Computed values

DFT-HSE06 gives the (110) surface of CdGeN2 in I-42d (8.6 Å film) an ionization energy of 6.15 eV.

r²SCAN+D3(BJ)-ATM predicts that an ultrathin sheet of Au2SnF8 in P-1, No. 2 (1L nanosheet) has an ionization energy of 9.27 eV.

DFT-r2SCAN gives the BiGaNi2Hf2 (100) surface in I-42d, No. 122 (film 8.5 angstroms in thickness) an ionization energy of 4.04 eV.

DFT (LDA) gives the (100) surface of RbBaBr3 in Pmmn (9.8 Å film) an ionization energy of 6.20 eV.